Computed values

a-SiO2 (4.1 OH/nm²), band of the O-H stretch of hydrogen-bonded OH bonded to Si (the lower in wavenumber of 2 such; one mode per cell) at the reacting site before the step O-H* + SiMe3(OMe) → O-SiMe2(OMe)* + CH4, 1.5 nm² surface cell / r2SCAN+rVV10 (remark: not checked against measurements; one small patch, and a learned potential made the glass) / infrared intensity (per cell, field normal to the surface): 30 km/mol